Computed values

Within PBEsol, a neutral strontium vacancy in SrZr$_2$Pt$_2$ [I4/mmm] (25-atom supercell, elemental reference states) is found to have a formation enthalpy of 2.7 eV. Within PET-OMat-S (machine-learned potential), neutral antisite antimony on the gallium sublattice in Ga$_2$AlPSb$_2$ [I$\bar{4}$m2] (30-atom supercell, elemental reference states) is found to have a formation enthalpy of 1.4 eV. Within HSE06, a neutral platinum interstitial in Ca$_4$Pt$_3$ [R$\bar{3}$m] (28-site supercell, μ_Pt at the Pt-rich limit) (remark: doubtful: it includes the strain energy of another functional's geometry) is found to have a formation enthalpy of -1.1 eV. Within PBEsol, neutral antisite zinc on the selenium sublattice (next to 1 Cd and 3 Mg) in ordered Mg$_{0.4}$Cd$_{0.2}$Zn$_{0.4}$Se [P1] (30-atom supercell, elemental reference states) is found to have a formation enthalpy of 5.0 eV.